DFT results

## the transition state for diffusion of F into the Al/Ni-terminated NiAl(110) surface, 1.4 F atoms/nm², between its most stable site up to 2.15 Å deep and that 2.15 to 4.3 Å deep
rev-vdW-DF2 results
ν⊥(F) (lower of two modes perpendicular to the path, fixed host): 374 1/cm
higher of the two F vibrational frequencies perpendicular to the path (host atoms fixed): 411 1/cm